Simulation summary

Compound; Space group; Functional; Bulk modulus B [GPa]; lab value
TaTiSiC3; P3m1, no. 156; HSE06; 202; -
CoNi3Cu8; P-3m1; PET-OMat-S (machine-learned potential); 161; -
Ca3La2; R-3m; PBEsol; 22; -
Ni5SiP; P4/mmm, no. 123; MACE-MPA-0 (machine-learned potential); 197; -
hexagonal close-packed Re; -; r2SCAN; 396; bulk modulus = 372 GPa (298 K, isothermal)
Ta3Nb; Cmcm, no. 63; PBEsol; 201; -
CaAg5Si; P4/mmm, no. 123; SevenNet-l3i5 (machine-learned potential); 58; -
InGa2P2As; Imm2; PET-OMAD-S (machine-learned potential); 68; -